At the CCSD(T) with measured sublimation enthalpies and rev-vdW-DF2's formation energy of the solid level, the reaction Ni(tmeda)Cl2(g) + Si2H6(g) → NiSi(s) + tmeda(g) + SiCl2(g) + 3 H2(g) (tmeda: tetramethylethylenediamine) shows a Δ_rH(298 K) of 0.00 eV.
At the r²SCAN on HSE06 geometries level, a vacancy of N in wurtzite GaN [P63mc] (charge 0, spin 1/2, about Cs symmetry, nucleus: N with 4 Ga at 1.94 to 1.95 Å, 1.95 Å from the atom with the most spin) (remark: in a test radical the isotropic part was over 25% off the all-electron value) shows an isotropic hyperfine parameter A_iso of ¹⁴N of 32.0 MHz and an axial part b of the ¹⁴N hyperfine interaction (A∥ = a_iso + 2b) of 3.00 MHz.
According to r²SCAN+rVV10+SOC, free-standing 2H-WSe2 monolayer with an adsorbed Ti atom (remark: the same atoms are lower as another defect; such values missed their lab check) has a transition level ε(0/+1) measured from the VBM of 0.74 eV, a transition level ε(0/+1) measured down from the CBM of 0.68 eV, an ε(+1/0) vs. vacuum of -4.35 eV, a transition level ε(-1/0) measured from the VBM of 1.72 eV, a transition level ε(-1/0) measured down from the CBM of -0.31 eV and an ε(0/-1) vs. vacuum of -3.37 eV.
According to ωB97M-V//ωB97X-D3(BJ), the dissociation of Al(NH2)3⁺ into Al(NH2)2 and NH2⁺ in the gas phase (remark: not checked against measurements) has a dissociation energy (T = 0 K) of 6.82 eV.